rMS-RPBEl run on YSi2 (P6/mmm) finished: N(E) within ~0.4 eV of EF = 0.526 states/eV per atom
rVV10 run on TaPt3S4Se4 (P3m1, No. 156) finished: N(E) within ~0.4 eV of EF = 0.274 states/eV per atom